First-principles data

compound; functional; remark; result
cubic HfN (100)/hexagonal SrAs (10-10) interface; r2SCAN+rVV10 with HSE06 band edges; this method failed a lab check: a barrier's change between two metals on one substrate; "electron barrier -0.12 eV; hole barrier 0.70 eV"
Fm-3m AcH2(111) on P63mc CdSe(10-10); r2SCAN+rVV10 with HSE06 band edges; this method failed a lab check: a barrier's change between two metals on one substrate; "electron barrier -0.31 eV; hole barrier 1.77 eV"
VAu2 deposited on SiGe (001); r2SCAN with HSE06 band edges; this method failed its lab check; "electron barrier 0.71 eV; hole barrier 0.32 eV"
Hf0.8Sr0.2O1.8/GaN interface; r2SCAN with hybrid band edges; "a learned potential made the glass; this method failed a lab check: barrier for electrons"; electron barrier 2.022 eV